We ran rev-vdW-DF2 on COH adsorbed on the Rh(100) surface (remark: this method missed its lab check) and found that its energy of formation from CH₄(g), H₂O(g) and H₂(g) is 0.75 eV.
When NH2 adsorbed on Ir(100) is calculated with rev-vdW-DF2 (remark: this method missed its lab check), the formation energy referenced to gas-phase NH₃ and H₂ is -1.09 eV.